Simulation summary

Compound & Symmetry & Functional & Remark & Mixing enthalpy with respect to Pm SnGe$_5$N$_8$ and Pm SnSi$_5$N$_8$ [meV atom⁻¹] \\
\hline
SnSi$_3$Ge$_2$N$_8$ & Pm & LDA & doubtful: it includes the strain energy of another functional's geometry & 11.11 \\